Computed values

- amorphous InGaZnO₄ with a low mass density of 5.53 g cm⁻³, O atom (bonded to 1 Ga and 2 Zn; 3.65 Å from the defect) at interstitial H (charge +1; as a hydroxyl; nearest metals In at 2.6 Å, Zn at 2.7 Å, In at 2.8 Å, Ga at 3.0 Å and In at 3.1 Å): LAK on r²SCAN geometries (remark: such values missed their lab check; a learned potential made the glass) ¹⁷O quadrupole coupling constant (C_Q) 4.55 MHz